First-principles data

r2SCAN gives N on O's site with added F near the interface of amorphous SiO2 on amorphous InGaZnO4 (model 2) (d_int = 1.5 Å (in a-InGaZnO4, from interface #1)) (remark: one site in one model; shallow levels aren't counted; includes a wider rearrangement of the stack) a preferred charge state for a Fermi level at the valence band top of amorphous InGaZnO4 of 3 e and an equilibrium charge state at E_F = E_C in a-InGaZnO4 of 0.00 e.
TASK gives an O vacancy with added H and F near the interface of amorphous Al2O3 on amorphous InGaZnO4 (2.4 Å into the amorphous InGaZnO4 from interface 1) (remark: one site in one model; shallow levels aren't counted) a preferred charge state for a Fermi level at the valence band top of amorphous InGaZnO4 of 2 e and an equilibrium charge state at E_F = E_C in a-InGaZnO4 of 0.00 e.